DFT results

Within r2SCAN, MnAl2 (space group Cmmm) is found to have a C11 of 204 GPa, a C12 of 54.6 GPa, a C13 of 51.0 GPa, a C22 of 188 GPa, a C23 of 46.6 GPa and a C33 of 160 GPa. Within r2SCAN+rVV10, AgPuH2Br8 (space group P-1) is found to have an E_f of -0.8 eV atom⁻¹. Within r2SCAN + spin-orbit coupling, Tl2Ag2PtO6 (space group C2/m) is found to have a magnitude of the valence-band spin splitting of 0.00 meV, a valence-band spin-splitting constant of 0.00 eV Å, a spin splitting ΔCB of 0.00 meV and a CB spin-splitting coefficient α of 0.00 eV Å. Within r2SCAN, Ba2PbOsO6 (space group P-1) is found to have a NN Os–O separation of 1.91 angstrom, a NN Pb–O separation of 2.45 angstrom and a NN Ba–O separation of 2.68 angstrom. SrScSn (space group P4/nmm) was studied in r2SCAN, where its electron occupation of the 3d subshell per scandium atom equals 1.8, its EF-referenced center of mass of the occupied Sc 3d partial DOS equals -1.30 eV, its electron occupation of the 5s subshell per tin atom equals 1.6, its EF-referenced center of mass of the occupied Sn 5s partial DOS equals -7.30 eV, its electron occupation of the 5p subshell per tin atom equals 4.0 and its EF-referenced center of mass of the occupied Sn 5p partial DOS equals -1.84 eV. CdBeBr4 (space group P-42c) was studied in r2SCAN + spin-orbit coupling, where its magnitude of the valence-band spin splitting equals 0.00 meV, its valence-band spin-splitting constant equals 0.06 eV Å and its spin splitting ΔCB equals 0.00 meV. Within r2SCAN, ZrTiFe2Ir2Al2 (space group P-4m2) is found to have a NN Fe–Al separation of 2.59 angstrom, a NN Ir–Al separation of 2.59 angstrom, a NN Ti–Fe separation of 2.59 angstrom, a NN Ti–Ir separation of 2.59 angstrom and a NN Zr–Fe separation of 2.67 angstrom. Within r2SCAN, Pr2WC2 (space group P42/mnm) is found to have a mean atomic volume of 18 Å^3/atom.